Computed values

crystal, space group, functional, remark, enthalpy of formation [eV per atom]
Sc2CoNiO6, P21/c, DFT-r2SCAN, -, -2.5
Sc₃PbO, "Pm3̄m, No. 221", RPA@r2SCAN, -, -1.4
In₂Al₅P₃As₄, "R3m, No. 160", DFT (LDA), doubtful: it includes the strain energy of another functional's geometry, -0.4
Cs₄RbKAs₂, "P6̄m2, No. 187", PET-MAD-S 1.6 (machine-learned potential), -, -0.4
NaAcPb₂S₄, "Cccm, No. 66", BEEF-vdW, doubtful: it includes the strain energy of another functional's geometry, -1.3
AgScSe₂, "P3m1, No. 156", DFT-PBEsol, -, -1.1
CdZn3Se4, P-4m2, SCAN+rVV10, -, -0.7
Ge₇Se₆Te, "C2/m, No. 12", PET-OMat-S (machine-learned potential), -, -0.2